First-principles data

Within HSE06, Sn on Ga's site next to a vacancy of Ga in wurtzite GaN [P63mc] (charge +1, spin 3/2, about Cs symmetry, nucleus: Ga with 4 N at 1.93 to 1.94 Å, 1.94 Å from the atom with the most spin, mean of 2 alike) (remark: the ground state is unsure; the isotropic part lacks core polarization) is found to have a ⁶⁹Ga A-tensor eigenvalue of least magnitude of -30.6 MHz, an intermediate-magnitude principal value of the ⁶⁹Ga hyperfine tensor of -33.9 MHz and a largest-magnitude principal value of the ⁶⁹Ga hyperfine tensor of -34.7 MHz.